| formula | symmetry | system | method | remark | lowest Γ-point phonon frequency excluding acoustic modes (imaginary reported as negative) [cm^-1] |
|---|---|---|---|---|---|
| GaCl2I | P-1 | at 1 GPa | rVV10 | - | 37.72 |
| tetragonal WPt2Cu | P4/mmm | (100) plane strained biaxially by -0.75% | PBEsol | - | 103.3 |
| orthorhombic BaCu2GeSe4 | I222 | (001) plane strained biaxially by -1.5% | PBEsol | - | -35.74 |
| wurtzite GaAs | P63mc | -1.5% biaxial strain in the (11-20) plane | Tersoff (force field) | - | 97.22 |
| monoclinic In2TeS4 | C2/m | (001) plane strained biaxially by -0.75% | LDA | - | 41.89 |
| monoclinic Na2Te5 | C2/m | - | PET-OMAD-S (machine-learned potential) | doubtful: it relaxed to a cell whose proportions differ from the given one's by over 8% | 32.25 |
| cubic NaSrAs | F-43m | lattice parameters set to NaSrP values | PBEsol | doubtful | 165.1 |
| tetragonal MgSc2Ti | P4/mmm | - | HSE06 | - | 158.1 |